Calculations on CrWPt8Pd2 (Fmmm) with DFT-LDA (remark: doubtful: it includes the strain energy of another functional's geometry) yield an excess enthalpy over a mechanical mixture of Pmmm WPt4Pd and Pmmm CrPt4Pd of -9.583 meV atom⁻¹.